Calculated properties

hexagonal Ni2In [P63/mmc]
functional: WC
formation energy: 0.0 eV/atom

K2TaNbO6 [Imm2]
functional: DFT-PBEsol
remark: doubtful
harmonic mean of the directional hole effective masses: 1.465 m0

LaPd3B [Pm-3m]
functional: HISS
density of states within about 0.2 eV of the Fermi energy: 0.633 states/eV per atom

C4H8N10O8 [P-1]
functional: r²SCAN+rVV10
remark: doubtful
effective mass of electrons: 4.36 m0

Ti2FePd9 [P4/mmm]
functional: PET-OMat-S (machine-learned potential)
C44: 104.6 GPa
Poisson's ratio (Voigt–Reuss–Hill average): 0.300
isotropic aggregate VP: 5.167 km/s
polycrystalline shear wave velocity: 2.760 km/s
θD from the mean sound velocity: 372.5 K

LaAlSe2 [Cm]
functional: PET-OMat-S (machine-learned potential)
formation energy: -1.4 eV/atom

Ti3VRu2Si4 [Amm2], +1.5% [010] uniaxial strain
functional: DFT-r2SCAN
first-shell V bond distance (max.): 3.261 Å
mean strain normal to the load axis: -0.427 %

W2MoSiC4 [P3m1], P3m1 site ordering, fraction of unlike pairs = 10%
functional: optB88-vdW
density of states within about 0.4 eV of the Fermi energy: 0.527 states/eV per atom

MgZn4O5 [Immm]
functional: DFT-PBEsol
remark: doubtful
harmonic mean of the directional hole effective masses: 1.013 m0

BaPdSe3 [P63/mmc]
functional: N12
formation energy: -0.8 eV/atom

Mn2Zr3SiSn3 [P6_3/mcm]
functional: DFT-PBE
highest spin magnetic moment among all atomic sites: 3.440 Bohr magnetons

Cd2Zn4S5Te [P3], (0001)-plane biaxial strain: -4.5%
functional: DFT-HSE06
calculated direct band gap: 2.524 eV